| Compound | Case | Method | Remark | Adsorption energy (negative if bound) [eV] |
|---|---|---|---|---|
| O3/α-cristobalite SiO2(101) with 4.9 OCH3 nm⁻² | undissociated, 0.61 molecules/nm² | RPBE-D3//r²SCAN+rVV10 | not checked against measurements; at best metastable, as a reacted form is lower in r2SCAN+rVV10 | -0.06 |